Compound; Space group; Case; Theory; Remark; Result; experiment
Al35GeAs18P18; Pm; -; r²SCANh; -; magnetic moment per atom 0.00 Bohr magnetons per atom; -
Hf2Cr2C3; C2/m; -; DFT-PBEsol; -; magnetic moment per atom 0.00 Bohr magnetons per atom; -
Ca7PbCu16S16; P-3m1; (10-10) surface; DFT (r2SCAN); -; surface energy σ 0.73 J/m²; -
LiBeN; P21/c; -; r²SCAN+rVV10; -; enthalpy of formation -1.02 eV per atom; -
TiSe2; Fd-3m; -; DFT (r2SCAN); -; "density ρ 5.04 g cm⁻³; formation energy with respect to competing phases 21 meV/atom; cohesion energy 4.52 eV per atom; DOS at EF 0.04 per eV per atom"; "TiSe2 (P-3m1): cohesive energy 4.49 eV per atom (heats of formation); TiSe2 (hexagonal, P-3m1): density 5.26 g/cm³"
NaGdCoWO6; P21; -; DFT (r2SCAN); -; bulk modulus B 144 GPa; -
Li3Ag3Sn(10-17) slab; R3m; -; r²SCAN+rVV10; -; surface energy σ 0.86 J/m²; -
Al2CTe(011) slab; Pna21; -; DFT (r2SCAN); -; surface energy σ 1.05 J/m²; -
strontium zinc tungstate; P21/c; vacant O site (Va_O); the study of a defect in HSE06 (in r²SCAN's lattice); -; "HSE06 energy separation between the deepest anion vacancy level and the nearer band edge 1.11 eV; HSE06 donor charge transition level below the conduction band minimum 1.11 eV"; -
CaCuGe2; Cmcm; -; DFT (r2SCAN); -; magnetic moment per atom 0.00 Bohr magnetons per atom; -
ZrNi2Si2; I4/mmm; Fe at an interstitial site (Fe_i); DFT (r2SCAN); -; ΔM_tot of the cell on adding one Fe atom 2.18 μB; -
Co8Pt; I4/mmm; -; DFT (r2SCAN); -; "elongation of the equilibrium crystal shape 1.041; flatness of the minimum-surface-energy crystal shape 1; fraction of the Wulff shape covered by the predominant {hkl} family 46 %; weighted surface energy γ̄ (Wulff shape) 2.28 J/m²; formation energy of a 5 nm nanoparticle 0.188 eV per atom; equilibrium crystal shape (ECS) sphericity Ψ 0.95"; -
Zr4C3N; R-3m; P at an interstitial site (P_i); DFT (r2SCAN); with one C atom pushed out of its site; "binding energy (BE) of one additional P atom -4.56 eV; lattice volume expansion due to a single phosphorus interstitial 17.7 Å^3"; -
LaPt2Zn4(101) slab; P42/mnm; -; DFT (r2SCAN); -; work function 4.02 eV; -
Ag2CdSiSe3S; Cm; Sc substituting for Si (Sc_Si); a hydrogen-like model (on r²SCAN+rVV10's band mass); a hydrogen-like estimate; "acceptor ionisation energy (EA − EV) 0.11 eV; distance of the deepest charge transition level from the closer band edge 0.11 eV"; -
Ba3Ru2O9; R-3m; -; r²SCAN, by a search for non-collinear orders; -; total magnetic moment allowing for noncollinear order 0.00 μB per formula unit; -
RuSi15N32; R-3; -; hybrid DFT (HSE06); -; theoretical Eg 1.80 eV; -
Hf2Cu2Ga3(112) slab; Cmcm; -; DFT (r2SCAN); on (112), with the saddle 0.40 eV below the gas; DFT-r2SCAN reaction barrier for NH3 dissociation starting from the free molecule and clean surface 0.00 eV; -
Th2Al3Si4(010) slab; Cmce; -; RPBE; on (010), next to Al and Th, at a higher saddle than the lowest, with the bond at 1.23 Å; transition-state energy ETS for dissociative adsorption of N2 with the RPBE functional 1.158 eV; -
RuN2; Pnnm; (120) surface; DFT (r2SCAN); -; surface energy σ 1.41 J/m²; -
Ga4SnSb2Se(102) slab; I-42m; -; HSE06, as a correction to r²SCAN+rVV10; -; "ionisation energy calculated with HSE06 4.81 eV; E_vac − EC (HSE06) 4.01 eV"; -
Ag16CdZn7Si8Se32(100) slab; I-4; -; DFT (r2SCAN); -; surface energy σ 0.99 J/m²; -
PbCuF6; P-1; -; r²SCAN+rVV10; -; "max. atomic moment 0.80 μB; μ_0M_s 0.11 T; energy gain of the FM state over the most stable alternative spin configuration 1 meV per magnetic atom"; -
Pb23CoSn8Te32; Cm; -; r²SCAN+rVV10; -; magnetic moment per atom 0.00 Bohr magnetons per atom; -